DFT results

crystal & symmetry & functional & color coordinate L* & color coordinate a* & CIELAB b* & metric chroma C*ab \\
\hline
CuNi₄Sb & C2/m & DFT (r2SCAN) & 78 & 2 & 3 & 3 \\
Pt₃CaP & P4/nmm & DFT (r2SCAN) & 80 & 1 & 0.00 & 1 \\